Within HSE06, ordered CaAl₁.₅Ga₀.₅Te₄ (Pm, No. 6) (remark: doubtful: it includes the strain energy of another functional's geometry) is found to have a mixing enthalpy with respect to Cccm CaAl₂Te₄ and Cccm CaGa₂Te₄ of 0.391 meV per atom.